| crystal | symmetry | case | method | remark | initial-state shift in As 3d core-electron binding energy (ΔCEBE) from its perfect-crystal value, for a single atom 1.5 Å from the defect center [eV] | initial-state As 3d BE shift vs. the perfect crystal (avg. of 3 atoms, 3.4 Å from defect center) [eV] | initial-state As 3d BE shift vs. the perfect crystal (avg. of 3 atoms, 4.9 Å from defect center) [eV] |
|---|---|---|---|---|---|---|---|
| zinc-blende GaAs | F-43m | pair made of antisite arsenic on the gallium sublattice and selenium substituting for arsenic, charge +1 | r²SCAN | such values missed their lab check; one k-point can split like atoms by about 0.3 eV | 1.18 | 0.60 | 0.16 |